We ran vdW-DF2 on Ge5Si4C3 in Pm and found that its D(E) averaged from about 0.4 eV below to about 0.4 eV above EF is 0.065 states/eV per atom.
We ran MS-PBEl on CaPdAgSn2 in C2 and found that its D(E) averaged from about 0.4 eV below to about 0.4 eV above EF is 0.395 states/eV per atom.